Simulation summary

## rhombohedral CdGa₄As₄S (R3m, rhombohedral)
r²SCAN+SOC results
remark: The undoped crystal's own electrons and holes change the coefficient by 10 μV/K or more up to 10¹⁸ per cm³ at 900 K, and the second set's often at heavier doping and lower temperature too. Those values hang on the gap, and on giving electrons and holes the same relaxation time. r2SCAN usually makes a gap too narrow. HSE06 gives these bands a gap of 1.17 eV
intrinsic Seebeck coefficient along the a axis at 600 K: -449 μV K⁻¹
intrinsic Seebeck coefficient along the a axis at 900 K: -325 μV K⁻¹
thermoelectric power of the undoped crystal parallel to the c axis at 600 K: -705 μV K⁻¹
thermoelectric power of the undoped crystal parallel to the c axis at 900 K: -484 μV K⁻¹

## βII-Li₃VO₄
r2SCAN results
remark: signs depend on the cell's orientation
piezoelectric strain constant d15: 3.7 pC/N
piezoelectric strain constant d24: 5.2 pC/N
piezoelectric strain constant d31: 4.8 pC/N
piezoelectric strain constant d32: 4.2 pC/N
piezoelectric strain constant d33: -10.8 pC/N